Task: estimate the HISS result for a K2CdCl4(100) slab [#12] (17.2 Å slab).
Answer: E_vac − E_CBM 1.8 eV

Task: estimate the DFT-PBEsol result for a Cs2PdHgCl6(100) slab [#139] (11.1 Å slab).
Answer: E_vac − E_CBM 5.0 eV

Q: What does DFT-HSE06 give for the (010) surface of Y4N2STe2 [C2/m] (7.9 Å film)?
A: The E_vac − E_CBM is 2.6 eV.

Task: estimate the HSE12s result for the (001) facet of dibarium silicide (Ba2Si) [#62] (14.9 Å slab).
Answer: E_vac − E_CBM 1.8 eV

Q: What does DFT-r2SCAN give for a ScBiO3(001) slab [#14] (15.0 Å slab)?
A: The E_vac − E_CBM is 2.3 eV.

Task: estimate the DFT (LDA) result for an isolated sheet of ordered BiSbS1.5Te1.5 [#6] (1 monolayer).
Answer: E_vac − E_CBM 4.8 eV

Task: estimate the optPBE-vdW result for the (11-20) facet of lead sesquioxide (Pb2O3) [#148] (11.5 Å slab).
Answer: E_vac − E_CBM 4.9 eV

Q: What does DFT-r2SCAN give for a RaSrCdSb2(110) slab [#36] (9.4 Å slab)?
A: The E_vac − E_CBM is 2.0 eV.

Task: estimate the rev-vdW-DF2 result for the (010) surface of Sc4S5Se [C2/m] (5.5 Å film).
Answer: E_vac − E_CBM 4.8 eV

Task: estimate the WC result for the (100) surface of Ba2CrO3F [P4/nmm] (9.8 Å film).
Answer: E_vac − E_CBM 1.3 eV

Q: What does DFT-r2SCAN give for the (010) facet of thallium fluoride (TlF) [#59] (13.3 Å slab)?
A: The E_vac − E_CBM is 2.6 eV.

Task: estimate the DFT-HSE06 result for the (100) surface of Ag2Al2SSe3 [C2] (16.3 Å film).
Answer: E_vac − E_CBM 4.4 eV

Q: What does HSEsol give for lead at the indium position in a sheet of InSbSe3 (with 14.3% lead) (remark: doubtful)?
A: The E_vac − E_CBM is 5.3 eV.

Q: What does DFT-PBEsol give for a SrSn2Te3(100) slab [#71] (9.1 Å slab)?
A: The E_vac − E_CBM is 3.3 eV.

Task: estimate the MS0 result for a BeCd2SeTe2(100) slab [#119] (4.2 Å slab).
Answer: E_vac − E_CBM 3.3 eV

Q: What does r2SCAN+rVV10+SOC give for a Hg2SiTe4(101) slab [#121] (11.1 Å slab)?
A: The E_vac − E_CBM is 4.0 eV.

Task: estimate the DFT-HSE06 result for an ordered AgIn0.5Ga0.5Te2(100) slab [#121] (15.7 Å slab).
Answer: E_vac − E_CBM 3.8 eV

Q: What does HSE12s give for a Pb2SnS3(001) slab [#71] (12.4 Å slab)?
A: The E_vac − E_CBM is 3.0 eV.

Task: estimate the r2SCAN+D3(BJ) result for the (010) surface of R-Nb2O5 [C2/m] (7.6 Å film).
Answer: E_vac − E_CBM 3.7 eV
As measured, Nb2O5 (phase not stated) has an electron affinity of 4.25 eV (from conduction band minimum versus vacuum).

Task: estimate the DFT-PBEsol result for a Tl2HgGeTe4(100) slab [#121] (8.3 Å slab).
Answer: E_vac − E_CBM 4.4 eV

Q: What does WC give for the (100) surface of BaCaGe [Pnma] (12.7 Å film)?
A: The E_vac − E_CBM is 2.8 eV.

Task: estimate the DFT-HSE06 result for a Li2NiO3(010) slab [#12] (12.6 Å slab) (remark: doubtful: differences from other cells or methods may come from unequal k-meshes, smearings or other settings).
Answer: E_vac − E_CBM 5.3 eV

Task: estimate the DFT-PBEsol result for a (100) slab of K2CaBr4 (about 12 Å thick, orientation given in the ordered crystal's axes, with iodine in place of the outermost bromine).
Answer: E_vac − E_CBM 1.9 eV

Q: What does HISS+SOC give for a RaAgSF(100) slab [#129] (4.3 Å slab)?
A: The E_vac − E_CBM is 2.5 eV.